Computed values

HSE06 predicts that vacant O site near the boundary between non-crystalline Al2O3 and non-crystalline SiO2 (0.6 Å into the amorphous Al2O3 from interface 1) (remark: one site in one model; a lower structure may be missing; this method missed its lab check) has a transition level above valence band of amorphous Al2O3 (+2/0) of 2.65 eV.